First-principles data

* MoTa (100) surface (space group P4/nmm), 8.0 Å thin film: vdW-DF3-opt1 density of states N(E) averaged over approximately E$_{F}$ ± 0.2 eV 1.009 states/eV per atom
* rock-salt MgTe: vdW-DF-cx polycrystalline P-wave velocity 4.443 km s⁻¹, transverse wave speed c$_{T}$ in a polycrystalline solid 2.667 km s⁻¹, Debye temperature from elastic wave velocities 294.2 K
* S$_{3}$Sb$_{6}$Se$_{2}$Te$_{4}$ (space group Cm), sheet, layer count 1: DFT (LDA) (remark: doubtful: it includes the strain energy of another functional's geometry) E$_{form}$ -0.16 eV/atom
* AlGa$_{4}$NP$_{4}$ (space group P1): PBE0 calculated E$_{gap}$ 3.04 eV